Computed values

Formula, Case, Theory, Remark, E_CBM - E(+1/-1) [eV]
substitutional Cl at the O site in amorphous InGaZnO4, "oxygen position formerly bound to one zinc atom at 2.16 Å and three indium atoms at 2.06, 2.21 and 2.24 Å", r²SCAN, "a learned potential made the glass; not checked against measurements; one site in one model; in a larger cell the conduction band may take its electrons; the ion has left its site, so it's more like an interstitial near a neutral vacancy; includes a lasting rearrangement of the glass", -0.64